Simulation summary

1. AsTe2 (C2/m), on the lattice of SbTe2: HSE06+D3(BJ) computed smallest direct gap 0.427 eV